Calculated properties

Cu2SiSe3 (Cmc21, No. 36) by r2SCAN -> barrier height for polarisation switching, upper bound 200 meV atom⁻¹, polar double-well depth (upper bound) 200 meV atom⁻¹, upper limit on the intrinsic ferroelectric switching field E_sw 38.1 MV/cm, excess energy of the non-polar reference phase over the polar crystal 200 meV atom⁻¹
Na2ZnSi2O6 (Fdd2) by r2SCAN -> barrier height for polarisation switching, upper bound 497 meV atom⁻¹, upper limit on the intrinsic ferroelectric switching field E_sw 113 MV/cm, excess energy of the non-polar reference phase over the polar crystal 497 meV atom⁻¹
AgBS2 (R3c) by r2SCAN -> barrier height for polarisation switching, upper bound 81.5 meV atom⁻¹, polar double-well depth (upper bound) 38.1 meV atom⁻¹, upper limit on the intrinsic ferroelectric switching field E_sw 80.2 MV/cm, excess energy of the non-polar reference phase over the polar crystal 81.5 meV atom⁻¹
CuScS2 (P3m1) by r2SCAN -> barrier height for polarisation switching, upper bound 361 meV atom⁻¹, polar double-well depth (upper bound) 95.5 meV atom⁻¹, excess energy of the non-polar reference phase over the polar crystal 95.5 meV atom⁻¹
NaB3H8 (sodium octahydrotriborate) (Pmn21, No. 31) by r²SCAN+rVV10 -> barrier height for polarisation switching, upper bound 186 meV atom⁻¹, polar double-well depth (upper bound) 186 meV atom⁻¹, excess energy of the non-polar reference phase over the polar crystal 186 meV atom⁻¹
BaLa4Si3O13 (P63, No. 173) by r2SCAN -> barrier height for polarisation switching, upper bound 111 meV atom⁻¹, polar double-well depth (upper bound) 111 meV atom⁻¹, excess energy of the non-polar reference phase over the polar crystal 111 meV atom⁻¹
Ca2Al2SiO7 (C2AS) (P21, No. 4) by r2SCAN -> barrier height for polarisation switching, upper bound 139 meV atom⁻¹, polar double-well depth (upper bound) 98.8 meV atom⁻¹, upper limit on the intrinsic ferroelectric switching field E_sw 639 MV/cm, excess energy of the non-polar reference phase over the polar crystal 98.8 meV atom⁻¹
wurtzite-stannite Ag2ZnSiS4 by r2SCAN -> barrier height for polarisation switching, upper bound 249 meV atom⁻¹, polar double-well depth (upper bound) 249 meV atom⁻¹, upper limit on the intrinsic ferroelectric switching field E_sw 64.2 MV/cm, excess energy of the non-polar reference phase over the polar crystal 249 meV atom⁻¹